ordered Cs₀.₇₅Na₀.₂₅NbO₃ (space group Im3̄m) by DFT-PBEsol (remark: doubtful) => directionally averaged hole effective mass (harmonic mean) 1.096 m₀
BAlN₂ (space group Pca2₁), (001) in-plane biaxial strain of +3%, no out-of-plane cell relaxation by DFT (LDA) => directionally averaged hole effective mass (harmonic mean) 0.684 m₀
SnTeSe₄ (space group C2/m) by r²SCAN+D3(BJ) => directionally averaged hole effective mass (harmonic mean) 0.421 m₀, Hill shear modulus 17.31 GPa, E_VRH 43.73 GPa, ν (Hill average) 0.263
CdF2 (space group Pnma), +2% biaxial strain in the (010) plane by BEEF-vdW (remark: doubtful) => directionally averaged hole effective mass (harmonic mean) 6.110 m₀
ordered In₀.₄Al₀.₆As₀.₂P₀.₈ (space group R3m), (0001) in-plane biaxial strain of +1.6%, no out-of-plane cell relaxation by DFT-PBEsol => directionally averaged hole effective mass (harmonic mean) 0.241 m₀, ΔE vs. the undeformed cell 6.363 meV per atom, average of the two in-plane principal stresses (tension taken as positive) 2.701 GPa
YAuOS (space group Cmme), +1% biaxial strain in the (001) plane by DFT-PBEsol (remark: doubtful) => directionally averaged hole effective mass (harmonic mean) 0.316 m₀
PtSnSSe₃ (space group Cm) by rev-vdW-DF2 => directionally averaged hole effective mass (harmonic mean) 0.271 m₀, median of the energy distribution of optical transitions 2.584 eV
CuPtF6 (space group P-1) by HISS (remark: doubtful) => directionally averaged hole effective mass (harmonic mean) 4.250 m₀
ordered Ga₀.₅Al₀.₅P (space group P3m1) by DFT (LDA) => directionally averaged hole effective mass (harmonic mean) 0.313 m₀
ZnLuF₅ (space group C2/c) by DFT-r2SCAN (remark: doubtful) => directionally averaged hole effective mass (harmonic mean) 1.548 m₀
Hf2SnGeO8 (space group Cmmm) by r²SCAN+rVV10 => directionally averaged hole effective mass (harmonic mean) 1.722 m₀
HfAg₃NaTe₄ (space group P4̄3m), +2.4% strain applied along the [001] axis by DFT-PBEsol => directionally averaged hole effective mass (harmonic mean) 0.467 m₀, ΔE vs. the undeformed cell 1.537 meV per atom, tension-positive uniaxial stress 0.697 GPa
C₂N₂S₂Se (space group Pnma), 1.5 GPa by N12 => directionally averaged hole effective mass (harmonic mean) 2.107 m₀
GeSi₁₃ (space group Cm), 0.5 GPa by GFN1-xTB (tight binding) => directionally averaged hole effective mass (harmonic mean) 0.286 m₀
lead(II) zirconate (space group R3̄c), [11̄00]–[0001] shear strain: +1.5% by DFT-PBEsol => directionally averaged hole effective mass (harmonic mean) 0.725 m₀, median of the energy distribution of optical transitions 5.935 eV, ΔE vs. the undeformed cell -0.127 meV per atom, shear component of the stress tensor 0.341 GPa
ordered CsCuCdSe₁.₅S₀.₅ (space group Cm), +2.25% strain along [100], no Poisson relaxation by DFT-PBEsol => directionally averaged hole effective mass (harmonic mean) 1.206 m₀, ΔE vs. the undeformed cell 1.529 meV per atom, tension-positive uniaxial stress 0.762 GPa